{"formula": "Zr4TiN5", "sg": "I4/m", "xc": "r²SCAN", "minimum matching area A_min on diamond(001) for a misfit tolerance of 2% [Å²]": 51, "lattice-mismatch strain for the best simple fit to a diamond(001) substrate [%]": 11.1}
{"formula": "tetragonal zirconia(101) covered by cubic MgAg(110), fit 3", "xc": "r²SCAN+rVV10", "minimum interfacial distance [Å]": 2.00, "interfacial dipole energy [eV]": 0.493}
{"formula": "β-TeO3(01-12) covered by tetragonal titanium trialuminide (112)", "xc": "r²SCAN+rVV10", "minimum interfacial distance [Å]": 1.76, "interfacial dipole energy [eV]": -3.45}
{"formula": "AlxGa1−xP (x = 0.75)–AlxGa1−xP (x = 0.625) heterointerface, pseudomorphic on Al0.75Ga0.25P(110)", "xc": "HSE06+SOC", "conduction band offset (Al0.625Ga0.375P relative to Al0.75Ga0.25P) [eV]": 0.0756, "valence band offset (Al0.75Ga0.25P relative to Al0.625Ga0.375P) [eV]": -0.0790, "theoretical Eg(Al0.75Ga0.25P) [eV]": 2.24, "theoretical Eg(Al0.625Ga0.375P) [eV]": 2.24}